Simulation summary

* corundum (alumina), Si(Al)–V(Al) complex, in its lowest form at each charge: r²SCAN (remark: the supercell may bias an open shell's anisotropy; not checked against measurements) lowest principal value of the elastic dipole (positive if it expands the crystal) (charge 0) -4.9 eV, middle principal value of the elastic dipole (positive if it expands the crystal) (charge 0) -4.9 eV, highest principal value of the elastic dipole (positive if it expands the crystal) (charge 0) 3.8 eV
* bare C54-phase TiSi2(001), O atom (bonded to H and C, and to Ti of the surface) of intact adsorbed hexafluoroacetylacetone (enol), coverage 0.64 per nm²: r²SCAN+rVV10 (remark: the thin slab distorts; the surface is metastable, as it has a lower form) bond length O-H 0.97 Å, bond length O-C 1.47 Å, bond length O-Ti (to the surface) 2.22 Å, height above the adsorbate-free surface's top heavy atom 2.0 Å